Crystal & Space group & System & Theory & Remark & Valence band maximum below the vacuum level [eV] \\
\hline
Ca$_2$MgPAs(010) surface & Cmc2$_1$ & 7.9 Å thick film & HSE06 & - & 3.62 \\
Lu2O2Se & P-3m1 & (11-20) surface, 3.7 Å film & PBEsol & - & 5.02 \\
MnAs$_2$F$_{12}$ & - & V$_{\mathrm{F}}$[0] (site 5 of 6) in a sheet, 45-site supercell & PBEsol & doubtful & 7.33 \\
SrCuAs & P63/mmc & (11-20) surface, 8.4 Å film & PBEsol & - & 3.47 \\
SrCaAuN(110) surface & Cmcm & 10.8 Å thick film & HISS & - & 2.69 \\
Cd4HgSSe4 & Imm2 & (100) surface, 4.3 Å film & PBEsol & - & 5.68 \\
CaSn$_2$Te$_3$(10$\bar{1}$0) surface & P$\bar{3}$m1 & 15.4 Å thick film & r2SCAN & - & 4.94 \\
CdHg$_3$Se$_2$Te$_2$(11$\bar{2}$0) surface & R3m & 8.9 Å thick film & BEEF-vdW & - & 5.43 \\
W$_2$Mo$_3$S$_9$Se & Cm & two-dimensional crystal, thickness of 2 layers & HISS+SOC & doubtful & 5.82 \\
magnesium boron nitride(110) surface & P4/mmm & 6.5 Å thick film & HSE06 & - & 4.45 \\
FrK$_2$NbO$_4$(100) surface & I$\bar{4}$2m & 16.2 Å thick film & LDA & - & 5.54 \\
GeHfO$_3$(11$\bar{2}$0) surface & R3m & 11.5 Å thick film & PBEsol & - & 5.66 \\
InAl$_4$P$_2$As$_3$(100) surface & Imm2 & 4.0 Å thick film & r2SCAN & - & 5.40 \\
InCu$_3$O$_2$(110) surface & Cmce & 4.6 Å thick film & HSEsol & - & 5.31 \\
LiYS$_2$(100) surface & I4$_1$/amd & 10.8 Å thick film & r2SCAN & - & 5.59 \\
Ti$_3$In$_2$Se$_6$(010) surface & C2/m & 5.3 Å thick film & HSE06 & - & 5.12 \\
GaAlSeS & P3m1 & two-dimensional crystal, thickness of 4 layers & rVV10 & doubtful & 4.26 \\
antimony trisulfide & P2$_1$/c & two-dimensional crystal, thickness of 2 layers & r2SCAN+rVV10+SOC & - & 5.94 \\
zircon-type scandium vanadate(110) surface & I4$_1$/amd & 7.2 Å thick film & r2SCAN+D3(BJ)-ATM & - & 8.01 \\
Cd$_3$Zn$_2$Se$_2$Te$_3$(100) surface & Imm2 & 6.5 Å thick film & HSE12s & - & 5.72 \\
RbAuC2 & P4/mmm & (110) surface, 12.6 Å film & HSE06 & - & 5.36 \\
Cs2TiBr5I & I4mm & (100) surface, 7.7 Å film & HSE06 & - & 6.80 \\
ordered NiSe$_{1.5}$S$_{0.5}$ & - & two-dimensional crystal & PBEsol & - & 5.03 \\
ordered Mg$_{0.5}$Zn$_{0.5}$S(001) surface & Pnma & 13.7 Å thick film & r2SCAN+D3(BJ)-ATM & - & 5.92 \\